| compound | symmetry | system | theory | remark | surface energy γ [J/m^2] |
|---|---|---|---|---|---|
| ScAu2Zn2Ga (11-20) surface | P-3m1, No. 164 | t_film = 8.9 Å | HSE | doubtful: it includes the strain energy of another functional's geometry | 0.94 |
| IrNi4Zn5 (110) surface | P4/mmm, No. 123 | t_film = 6.2 Å | DFT-LDA | doubtful: it includes the strain energy of another functional's geometry | 2.45 |
| Zr3TiO8 (100) surface | Cmmm, No. 65 | t_film = 10.1 Å | DFT-LDA | doubtful: it includes the strain energy of another functional's geometry | 1.24 |
| CsVSSe2 (100) surface | P-1, No. 2 | t_film = 10.9 Å | SOGGA | doubtful: it includes the strain energy of another functional's geometry | 0.27 |
| InBiSe2 (11-20) surface | R3m, No. 160 | t_film = 4.2 Å | HSEsol | doubtful: it includes the strain energy of another functional's geometry | 0.25 |
| Ta4WMo | P4/mmm | (110) surface, 6.8 Å film | GGA-PBEsol | - | 2.94 |
| Ti2In5 | P4/mbm | (100) surface, 14.9 Å film | HSEsol | doubtful: it includes the strain energy of another functional's geometry | 1.37 |
| ZnAl (100) surface | P4/nmm, No. 129 | t_film = 12.7 Å | r²SCAN | - | 0.95 |
| In6Ga2Bi (100) surface | C2/m, No. 12 | t_film = 9.6 Å | HSE | doubtful: it includes the strain energy of another functional's geometry | 0.38 |
| RbK2SnSb3 (010) surface | Cm, No. 8 | t_film = 4.3 Å | HISS+SOC | doubtful: it includes the strain energy of another functional's geometry | 0.32 |
| Sc4Ru2PdGa (11-20) surface | R-3m, No. 166 | t_film = 4.5 Å | HSE | doubtful: it includes the strain energy of another functional's geometry | 1.52 |
| ZrTi2Mn (110) surface | P4/mmm, No. 123 | t_film = 8.5 Å | DFT-LDA | doubtful: it includes the strain energy of another functional's geometry | 2.10 |
| MgHg3S3Se (11-20) surface | R3m, No. 160 | t_film = 4.2 Å | r²SCAN | - | 0.25 |
| Mg3WRh4 | I4/mmm | (100) surface, 6.5 Å film | WC | doubtful: it includes the strain energy of another functional's geometry | 2.07 |
| HoVO4 | I41/amd | (100) surface, 7.1 Å film | rev-vdW-DF2+U | doubtful: it includes the strain energy of another functional's geometry | -0.54 |
| Cu2STe (110) surface | I-42d, No. 122 | t_film = 7.7 Å | BEEF-vdW | - | 0.36 |
| HfRu2Ge (110) surface | Fm-3m, No. 225 | t_film = 6.6 Å | BLYP | doubtful: it includes the strain energy of another functional's geometry | 1.44 |
| V2Ni3 | Cmcm | (110) surface, 8.3 Å film | r2SCAN+rVV10 | doubtful: it includes the strain energy of another functional's geometry | 2.96 |
| InSn3 (11-20) surface | P-6m2, No. 187 | t_film = 6.6 Å | PET-MAD-S 1.6 (machine-learned potential) | - | 0.18 |
| MoPt5Cu4 (110) surface | P4/mmm, No. 123 | t_film = 5.8 Å | HSE | doubtful: it includes the strain energy of another functional's geometry | 2.08 |
| Au2Ag (100) surface | Cmcm, No. 63 | t_film = 10.2 Å | GGA-PBEsol | - | 1.16 |
| Ti5NbAl6 (001) surface | Immm, No. 71 | t_film = 5.9 Å | GGA-PBEsol | - | 1.85 |
| Y4CN (110) surface | Imma, No. 74 | t_film = 7.5 Å | MACE-MPA-0 (machine-learned potential) | - | 0.90 |
| Ba3Ag4Sn2 (110) surface | C2/m, No. 12 | t_film = 8.9 Å | MS-PBEl | doubtful: it includes the strain energy of another functional's geometry | 0.67 |
| potassium azide (11-20) surface | R-3m, No. 166 | t_film = 6.2 Å | r²SCAN | - | 0.19 |
| Sc4Co2Au (0001) surface | R-3m, No. 166 | t_film = 7.1 Å | WC | doubtful: it includes the strain energy of another functional's geometry | 1.28 |
| Ti2WAl (110) surface | Fm-3m, No. 225 | t_film = 8.9 Å | r²SCAN | - | 2.34 |
| B2 RhZn (110) surface | - | t_film = 6.3 Å | BLYP | doubtful: it includes the strain energy of another functional's geometry | 1.31 |
| AgCu2Al (110) surface | P4mm, No. 99 | t_film = 4.3 Å | r²SCAN | doubtful: the cells may differ in a second way, such as a distortion that only some of them made, so their differences needn't come from the stated change | 1.24 |
| YCuSTe (100) surface | P21/c, No. 14 | t_film = 12.4 Å | vdW-DF | doubtful: it includes the strain energy of another functional's geometry | 0.75 |
| orthorhombic nickel monogermanide (010) surface | Pnma, No. 62 | t_film = 3.4 Å | vdW-DF-cx | doubtful: it includes the strain energy of another functional's geometry | 1.64 |
| Fe8Pt (100) surface | I4/mmm, No. 139 | t_film = 4.3 Å | vdW-DF2 | doubtful: it includes the strain energy of another functional's geometry | 1.90 |